Calculated properties

- clean wurtzite ZnO(10-10), surface Zn atom (bonded to 3 O, and to O of the adsorbate; level with the adsorbate-free surface's top heavy atom; one of 4 alike) beside the adsorbed product of the step Ti(OiPr)4 → Ti(OiPr)3* + OiPr*, surface coverage 0.75 nm⁻²: HSE06 ΔSCF on r2SCAN+rVV10 geometries (remark: its lab check passed, but had no case like this; its calibration, in a metal, may not carry over; the product may have lower forms) E$_{B}$(Zn 2p3/2) (adsorbate-free surface E$_{vac}$ = 0, calibrated to one experimental line) 1026.34 eV